DFT results

| Crystal | Space group | Functional | Calculated band-gap energy [eV] |
|---|---|---|---|
| orthorhombic iron(II) titanate | Cmcm, orthorhombic | HSE06 hybrid DFT | 2.45 |
| CuAu5 | Amm2 | r2SCAN meta-GGA | 0.00 |